clean AlAs(001)-c(4×4)β, neutral Sb atom on As's site, 1.28 nm² cell by ωB97M-V//r2SCAN+rVV10 (remark: r2SCAN+rVV10 missed its lab check) → segregation energy E(L1) − E(L8) -1.11 eV, segregation energy from the eighth atomic layer to the second atomic layer (a fourfold site next to two anions) (negative if favourable) -0.51 eV, segregation energy from the eighth atomic layer to the second atomic layer (a threefold site next to one anion) (negative if favourable) -0.59 eV, layer-8-to-layer-4 segregation energy, negative if favored -0.20 eV, energy of segregation from the 8th to the 6th atomic layer (negative when favoured) 0.04 eV